Calculations on a Zn atom (bonded to 4 O; 3.24 Å from the defect) at interstitial H (charge +1; as a hydroxyl; nearest metals Zn at 2.3 Å, Zn at 2.4 Å, Zn at 2.5 Å, Zn at 2.7 Å and Zn at 3.0 Å) in a-GaZnO (Ga:Zn = 1:5) with DFT (r2SCAN) (remark: such values missed their lab check; a learned potential made the glass) yield a quadrupole coupling C_Q of ⁶⁷Zn of 18.2 MHz and a field-gradient asymmetry η of 0.36.
With HSE06 on r2SCAN geometries, we obtain for a Zn atom (bonded to 4 O; 3.46 Å from the defect) at an O vacancy holding two H (charge +2; as one H on metal and a hydroxyl; the missing O was bonded to 3 In; nearest metals In at 2.0 Å, In at 2.1 Å, In at 2.3 Å, Zn at 3.1 Å and In at 3.2 Å) in amorphous InGaZnO4 (remark: such values missed their lab check; a learned potential made the glass) a quadrupole coupling C_Q of ⁶⁷Zn of 24.4 MHz.
Calculations on a Zn atom (bonded to 5 O at 1.92 to 2.19 Å) in amorphous In-Ga-Zn oxide (In:Ga:Zn = 2:1:3) (defect-free, quenched sample 1) with r2SCAN with semicore states (remark: such values missed their lab check; a learned potential made the glass) yield a quadrupole coupling C_Q of ⁶⁷Zn of -28.8 MHz.
Calculations on a Zn atom (bonded to 5 O; to 4 O without the defect; 3.27 Å from the defect) at interstitial H (charge -1; as a hydroxyl; nearest metals Zn at 2.4 Å, Zn at 2.5 Å, In at 2.5 Å, Zn at 2.5 Å and In at 2.9 Å) in In-Ga-Zn oxide (amorphous, 5:1:6 metal atomic ratio) with LAK on r2SCAN geometries (remark: such values missed their lab check; a learned potential made the glass; metals trap two of the electrons, and in HSE06 such forms are almost never as stable as charge +1; includes a lasting rearrangement of the glass) yield a quadrupole coupling C_Q of ⁶⁷Zn of -18.6 MHz.